Within ωB97M-V/SMD//B3LYP-D4, the second transition state in the aqueous cleavage of the Si-Si bond of Si(OH)2-Si on an edge of a ten-atom cage cut from silicon and capped with H, as on a (100) face (a cluster model of silicon) by HF with H3O⁺ (3 further explicit waters, etchant at 1 mol/L, its parts already together, associative path; at this point: Si-Si breaks and 3 H transfers) is found to have a Si-Si Wiberg bond order (bond to the leaving group) of 0.10, an intrinsic atomic orbital charge on the central Si of 1.54 e and an intrinsic atomic orbital charge on the leaving Si of -0.43 e. the first transition state in the aqueous oxidation of the Si-Si bond of SiH(SiH3)2-SiH3 (a cluster model of silicon) by H2O2 (1 further explicit water, etchant at 1 mol/L, multistep oxidation; at this point: Si-O forms) was studied in ωB97M-V/SMD//B3LYP-D4, where its Si-Si Wiberg bond order (bond to the leaving group) equals 0.98, its intrinsic atomic orbital charge on the central Si equals 0.00 e and its intrinsic atomic orbital charge on the leaving Si equals 0.48 e.